Computed values

When electrons in the conduction band of Ba₂(C₃O₃N₃)(OCN) (P1̄) is calculated with r2SCAN with spin–orbit coupling, the max. power factor/τ (T = 300 K) is 8.8 ×10¹⁰ W/(m K² s), the max. power factor/τ (T = 600 K) is 13 ×10¹⁰ W/(m K² s) and the max. power factor/τ (T = 900 K) is 14 ×10¹⁰ W/(m K² s).
When CuPS₃ (P4₂/mnm) (temperature: 300 K) is calculated with r²SCAN, the lattice thermal conductivity is 3.4 W/mK, the lattice thermal conductivity κ_pure of isotopically pure material is 3.4 W/mK, the κL at 100 nm grain size is 1.7 W/mK, the lattice thermal diffusivity αL is 2.0 mm²/s, the ρc_v is 1.69 MJ/(m³ K) and the heat-capacity-weighted anharmonic phonon linewidth as a percentage of frequency is 3.2.
We ran r²SCAN on Ba₃Al₂F₁₂ (Pnnm) (temperature: 300 K) and found that its intragranular κ_lat along the a axis (grain size 100 nm) is 0.79 W/mK, its intragranular κ_lat along the b axis (grain size 100 nm) is 0.78 W/mK and its κL ∥ c (within one 100 nm grain) is 1.1 W/mK.
When BiPtSe (P2₁3) is calculated with PBEsol with spin–orbit coupling, the high-energy cut-off of the phonon spectrum is 22 meV.